Calculated properties

| crystal | symmetry | system | theory | remark | binding energy of one added Ge atom [eV] |
|---|---|---|---|---|---|
| sodium magnesium phosphide (NaMg4P3) | R-3m | Ge interstitial (Ge_i) | r2SCAN | with the framework broken | -2.46 |